Computed values

amorphous In-Ga-Zn oxide (In:Ga:Zn = 4:1:1), O atom (of those within 4 Å) whose 1s level changes most at an O vacancy (charge +2) by LAK with a full core hole on r2SCAN geometries (remark: such values missed their lab check; a learned potential made the glass; some sites include a lasting rearrangement of the glass) -> O K-edge XAS onset energy averaged over 31 sites (at a cross section of 0.25 Mb, broadened by 1 eV, aligned to the experimental ZnO peak) 531.44 eV, lowest O K-edge XAS onset energy among 31 sites (at a cross section of 0.25 Mb, broadened by 1 eV, aligned to the experimental ZnO peak) 530.02 eV, photon energy at which the O K-edge absorption cross-section rises to 0.25 Mb (highest of 31 sites, 1 eV broadening, calibrated on the experimental ZnO peak) 532.58 eV, 1σ spread in the O K-edge onset energy across 31 sites 0.53 eV, average O K-edge XAS onset for the 5 atoms with 2 In and 1 Ga nearest neighbors (σ_abs = 0.25 Mb, 1 eV broadening, calibrated against the measured peak of ZnO) 531.76 eV, O K-edge onset for O bonded to 2 In + 1 Ga + 1 Zn (σ = 0.25 Mb, 1 eV broadening, calibrated to expt. ZnO peak, avg. of 4 sites) 531.43 eV
Ge(110), with one H on each top Ge atom, etch step (*Ge)(*GeH)2GeF + H2O(g) → (*GeH)2GeF(OH) + *GeH (H2O breaking the Ge-Ge back bond), 1.36 nm² cell by r2SCAN+rVV10 -> transition-state shift in the cell's outward dipole moment, referenced to the surface before the step 0.07 e Å, charge q on the reacting O at the TS geometry by Hirshfeld partitioning -0.19 e, charge q on the reacting H at the TS geometry by Hirshfeld partitioning 0.03 e, Δμ⊥ per cell (initial surface → adsorbed products, outward positive) -0.03 e Å
Si0.5Ge0.5(100)-2×1 capped with one F per dimer atom, etch step (*Ge)2(*SiF)GeF + HF(g) → (*Ge)2GeF2 + *SiHF (HF breaking the Ge-Si dimer bond), 1.22 nm² supercell by RPBE//r2SCAN+rVV10 (remark: r2SCAN+rVV10 missed its lab check on barriers; one random arrangement of the alloy) -> E(TS) − E(adsorbed state) 1.56 eV
rhombohedral Sb2Te3 in R-3m, no. 166, selenium at the tellurium position (SeTe), Wyckoff 3a site with 6 Sb neighbours, mean distance 3.17 Å, chemical potentials set to the elemental phases by HSE06 (remark: an unsure finite-size correction; not checked against measurements) -> defect formation energy with EF halfway between the VBM and CBM -0.17 eV, lowest-formation-energy charge state at midgap 0.00 e, energy of formation for net charge 0 with the electron chemical potential at the VBM -0.17 eV